Calculated properties

With r2SCAN+U with independent particles and HSE06's gap, at long wavelengths, we obtain for pyrochlore Mn$_{2}$In$_{2}$O$_{7}$ (gap: HSE06, wavelength: 589, thickness: 200) a long-wavelength refractive index (IPA) of 2.45 and a long-wavelength birefringence in the independent-particle approximation of 0.000.

Calculations on CsSb$_{2}$F$_{7}$ (C2/c, no. 15) (gap: HSE06, wavelength: 589, thickness: 500) with r2SCAN with independent particles and HSE06's gap, at long wavelengths yield a long-wavelength refractive index (IPA) of 1.62 and a long-wavelength birefringence in the independent-particle approximation of 0.066.

Calculations on BaSrFe$_{4}$O$_{8}$ (P-31m, no. 162) (gap: HSE06, wavelength: 589, thickness: 200) with r2SCAN+U with independent particles and HSE06's gap, at long wavelengths yield a long-wavelength refractive index (IPA) of 1.95 and a long-wavelength birefringence in the independent-particle approximation of 0.025.